Compound & Space group & Case & Theory & Remark & Result \\
\hline
oxygen vacancy (V_O) close to the interface between amorphous Al2O3 and amorphous In3GaZn2O8 & - & 0.6 Å into the amorphous In3GaZn2O8 from interface 2, total charge 0, reaction: the O vacancy + H2 → 2 H on its cations & RPBE & one path at one site in one model; the products have a lower arrangement; not checked against measurements & reaction energy, ΔE -0.25 eV \\
Mo & Im-3m & free-standing 0.89 nm thick (110) film, 4 atomic layers, 300 K, current along [1-1-1] & RPBE on rescaled r2SCAN geometries & not checked against measurements & Sharvin conductance per unit width with EF shifted by -0.2 eV 17.4 G₀/nm; Sharvin conductance per unit width with EF shifted by -0.1 eV 18.1 G₀/nm; Sharvin conductance per unit width with EF shifted by +0.1 eV 20.1 G₀/nm; Sharvin conductance per unit width with EF shifted by +0.2 eV 21.0 G₀/nm \\
amorphous InGaZnO_x (In/Ga/Zn molar ratio 1/2/1) & - & O atom (neighbours Ga at 1.87 Å (which has 3 O), Zn at 1.96 Å (4 O), Zn at 2.08 Å (4 O), In at 2.18 Å (6 O); 2.85 Å from the defect) at an O vacancy (charge +1; the missing O was bonded to 3 Ga; nearest metals Ga at 1.8 Å, Ga at 1.9 Å, Ga at 2.1 Å, Zn at 2.7 Å and Ga at 3.6 Å) & r2SCAN & a learned potential made the glass; this form is never the stable one in HSE06 & s-channel spin population in the atom's projector augmented-wave sphere 0.007 electrons; α minus β p-electron population in the atom's PAW sphere 0.055 electrons \\
CO on Rh(111) with 4.0 preadsorbed I atoms per nm² & - & lateral cell area: 1.01 nm² & rev-vdW-DF2 & this method missed its lab check on clean surfaces & chemisorption or physisorption energy (negative if bound) -1.95 eV; shift in adsorption energy vs. the clean surface (positive if weaker) 0.15 eV \\
the reaction RuH(PF2)(PF3)* → RuH(PF3)* + PF2* on Ru(0001) & - & - & r2SCAN+rVV10//rev-vdW-DF2 & this method puts whole depositions too far uphill; a bond is so stretched that an adsorbate may be little more than its pieces; a ligand is bound by another atom than usual & ΔrE for separately adsorbed species -0.21 eV \\
otherwise H-terminated 4H-SiC(000-1) with bilayer steps & - & reaction CH3* → CH2* + H* (decomposition of an adsorbed fragment; the group's H moves to a surface Si atom that is two bonds from its site) at two neighbouring atoms of a step's edge (Si-CH3 and bare Si), lateral cell area of 2.62 nm² & rev-vdW-DF2//r2SCAN+rVV10 & not checked against measurements & E_rxn 0.58 eV \\
gaseous Co(EtCp)⁻ & - & quartet, anion of: (ethylcyclopentadienyl)cobalt & r2SCAN-D4//ωB97X-D3(BJ) & the doublet is spin-contaminated, so the true gap may differ much & ΔE_elec (doublet − quartet) 0.35 eV \\
gaseous Ir(NMe2)⁺ & - & doublet, cation of: (dimethylamido)iridium & r2SCAN-D4//ωB97X-D3(BJ) & a ground state's spin is unsure & change in electronic energy from doublet to quartet 0.15 eV \\
two-atom system of uncharged Zr and Ba in free space & - & spin treatment: unrestricted, state: lowest found & scalar-relativistic r2SCAN & - & Nα − Nβ at R = 2.6 Å 4 \\
dissociation of adsorbed RuO4 into RuO3* and O* on Al-terminated RuAl(100) & - & - & harmonic transition-state theory on r2SCAN+rVV10//rev-vdW-DF2 & the same calculation in rev-vdW-DF2 missed its lab check on barriers; the barrier may be too low, as DFT didn't follow the whole path & log10 of the reverse reaction rate per site in s⁻¹ at unit coverages and 300 °C 5.1; log10 of the reactive uptake coefficient per gas-surface collision at T = 300 °C 0.0 \\
dissociation of adsorbed SiCl2I into SiClI* and Cl* on Si-terminated NiSi2(111) & - & - & RPBE//rev-vdW-DF2 & not checked against measurements & ΔrE for separately adsorbed species -0.08 eV \\
substitutional N at the O site in low-density amorphous InGaZnO4 (ρ = 4.75 g/cm³) & - & O site with initial bond lengths O–Ga = 1.84 and 2.02 Å, O–In = 2.25 Å, O–Zn = 2.35 Å & HSE06 & a learned potential made the glass; not checked against measurements, and a related check on crystals missed; one site in one model & (1+/1−) defect level above the top of the valence band 1.65 eV \\